With DFT-r2SCAN, we obtain for Si on As's site with added H near the interface of Al2O3 on As-terminated In0.5Ga0.5As(001) (d = 3.8 Å into In0.5Ga0.5As, interface 1: upper As-term. In0.5Ga0.5As(001)/Al2O3) (remark: one site in one model; shallow levels aren't counted) a thermodynamically stable charge state for all Fermi levels in the In0.5Ga0.5As gap of 0.00 e.